DFT results

Compound; Space group; Case; Theory; Remark; Result
Ru(0001) fully covered with fcc-site H; -; Al atom (bonded to H and 2 C, and to 2 Ru of the surface) of intact adsorbed AlHMe2, coverage 0.99 per nm²; PBEsol ΔSCF on r2SCAN+rVV10 geometries; "its lab check passed, but had no case like this; its calibration, in a metal, may not carry over; a bond of the surface opens"; Al 2p3/2 binding energy (referenced to the Fermi level, calibrated to one measured line) 72.46 eV
orthorhombic ZrO₂ (zirconium(IV) oxide); Pca2₁, #29; Clᵢ center; DD-RSH-CAM; "a lower state may be missing; the guest may have taken a host atom's site; a charge may not be stable; the carriers may be the host's own; this method missed its lab check"; "charge-state transition level (2-/3-) referenced to the VBM 5.75 eV; charge-state transition level (2-/3-) under the CBM 0.73 eV"
indium interstitial close to the amorphous Al₂O₃/amorphous InGaZn₄O₇ interface; -; 0.7 Å into the amorphous InGaZn4O7 from interface 2, bonded to 5 O at charge +3, bonded to 5 O at charge +1; DFT-HSE06; "one site in one model; includes a wider rearrangement of the stack; the defect moves or rebonds away from this site; not converged with the cell's size; this method missed its lab check"; defect effective U parameter centered on charge state +2 -0.50 eV
amorphous In-Zn oxide (In:Zn = 1:2); -; "In atom (bonded to 5 O; 3.26 Å from the defect) at an O vacancy (charge +2; the missing O was bonded to 1 In and 3 Zn; nearest metals Zn at 1.6 Å, Zn at 2.2 Å, Zn at 2.2 Å, In at 3.2 Å and In at 3.3 Å)"; HSE06 on r2SCAN geometries; "such values missed their lab check, which had only other elements; a learned potential made the glass; includes a lasting rearrangement of the glass"; C_Q (e²qQ/h) of ¹¹⁵In 324 MHz